First-principles data

formula	symmetry	functional	result
Y2HfNbN4	P2/m	r²SCAN	yttrium 4d density of states at the Fermi energy per eV per yttrium atom 0.24; hafnium 5d density of states at the Fermi energy per eV per hafnium atom 0.34; niobium 4d density of states at the Fermi energy per eV per niobium atom 1.21; nitrogen 2p density of states at the Fermi energy per eV per nitrogen atom 0.11
rhombohedral Cr6YS8	#148	r²SCAN	yttrium 4d density of states at the Fermi energy per eV per yttrium atom 0.070; chromium 3d density of states at the Fermi energy per eV per chromium atom 0.30; sulfur 3p density of states at the Fermi energy per eV per sulfur atom 0.063
orthorhombic TaFe2Si	#63	r²SCAN	iron 3d density of states at the Fermi energy per eV per iron atom 0.74; tantalum 5d density of states at the Fermi energy per eV per tantalum atom 0.78; silicon 3p density of states at the Fermi energy per eV per silicon atom 0.14
tetragonal Pt3ThSi	#107	r²SCAN	thorium 6d density of states at the Fermi energy per eV per thorium atom 0.38; thorium 5f density of states at the Fermi energy per eV per thorium atom 0.19; platinum 5d density of states at the Fermi energy per eV per platinum atom 0.18; silicon 3p density of states at the Fermi energy per eV per silicon atom 0.31
V3MoRh2	Cmmm	r²SCAN	vanadium 3d density of states at the Fermi energy per eV per vanadium atom 1.58; molybdenum 4d density of states at the Fermi energy per eV per molybdenum atom 0.24; rhodium 4d density of states at the Fermi energy per eV per rhodium atom 0.70
monoclinic Cr2Y2C3	#12	r²SCAN	yttrium 4d density of states at the Fermi energy per eV per yttrium atom 0.30; chromium 3d density of states at the Fermi energy per eV per chromium atom 0.72; carbon 2p density of states at the Fermi energy per eV per carbon atom 0.13
hexagonal ZnAuY	#194	r²SCAN	yttrium 4d density of states at the Fermi energy per eV per yttrium atom 1.01; gold 5d density of states at the Fermi energy per eV per gold atom 0.064; zinc 3d density of states at the Fermi energy per eV per zinc atom 0.007
WPd14Cu	P4/mmm	r²SCAN	tungsten 5d density of states at the Fermi energy per eV per tungsten atom 0.77; palladium 4d density of states at the Fermi energy per eV per palladium atom 0.77; copper 3d density of states at the Fermi energy per eV per copper atom 0.20
Ag4Mo2O9	P-1	r²SCAN	silver 4d density of states at the Fermi energy per eV per silver atom 0.53; molybdenum 4d density of states at the Fermi energy per eV per molybdenum atom 0.044; oxygen 2p density of states at the Fermi energy per eV per oxygen atom 0.24
rhombohedral Al7Hf6	#166	r²SCAN	hafnium 5d density of states at the Fermi energy per eV per hafnium atom 0.65; aluminum 3p density of states at the Fermi energy per eV per aluminum atom 0.082
tetragonal Al3AuBa	#107	r²SCAN	barium 5d density of states at the Fermi energy per eV per barium atom 0.59; gold 5d density of states at the Fermi energy per eV per gold atom 0.084; aluminum 3p density of states at the Fermi energy per eV per aluminum atom 0.40
Ba3Pd8Bi	R3m	r²SCAN	barium 5d density of states at the Fermi energy per eV per barium atom 0.26; palladium 4d density of states at the Fermi energy per eV per palladium atom 0.53; bismuth 6s density of states at the Fermi energy per eV per bismuth atom 0.022; bismuth 6p density of states at the Fermi energy per eV per bismuth atom 1.34